{"compound": "VCr4", "space_group": "I4/mmm", "method": "DFT (PBE)", "formation energy [eV per atom]": -0.05}
{"compound": "caesium chromate", "space_group": "No. 11", "method": "r2SCAN meta-GGA", "formation energy [eV per atom]": -2.14, "observed": "Cs2CrO4 (Pnma): formation enthalpy = -341.57 kcal/mol (298 K)"}
{"compound": "BaPt", "space_group": "No. 62", "method": "r2SCAN meta-GGA", "formation energy [eV per atom]": -0.84}
{"compound": "CsCuZnSe2", "space_group": "No. 87", "method": "r2SCAN meta-GGA", "formation energy [eV per atom]": -0.81}
{"compound": "Ruddlesden-Popper Sr3Fe2O7", "method": "r2SCAN meta-GGA", "formation energy [eV per atom]": -2.43}
{"compound": "NiMn8Cl18", "space_group": "P-3m1", "method": "r2SCAN+U", "formation energy [eV per atom]": -1.55}
{"compound": "BaIn2As2", "space_group": "No. 166", "method": "r2SCAN meta-GGA", "formation energy [eV per atom]": -0.81}
{"compound": "MnMo5O12", "space_group": "No. 2", "method": "r2SCAN+U", "formation energy [eV per atom]": -2.03}
{"compound": "Mn2Cu3Ge", "space_group": "No. 194", "method": "r2SCAN meta-GGA", "formation energy [eV per atom]": -0.12}
{"compound": "Ti2Bi", "space_group": "No. 139", "method": "r2SCAN meta-GGA", "formation energy [eV per atom]": -0.25}
{"compound": "TcCo2Pd2", "space_group": "P63/mmc", "method": "r2SCAN meta-GGA", "formation energy [eV per atom]": 0.06}
{"compound": "V4C2N", "space_group": "No. 15", "method": "r2SCAN meta-GGA", "formation energy [eV per atom]": -0.81}
{"compound": "CsH4BO4", "space_group": "No. 82", "method": "DFT (PBE)", "formation energy [eV per atom]": -1.50}
{"compound": "ErAuSn", "space_group": "No. 186", "method": "DFT (PBE)", "formation energy [eV per atom]": -0.80}
{"compound": "scheelite-type SrZnF4", "method": "r2SCAN0", "formation energy [eV per atom]": -3.51}
{"compound": "LaRhTe", "space_group": "No. 216", "method": "r2SCAN meta-GGA", "formation energy [eV per atom]": -1.27}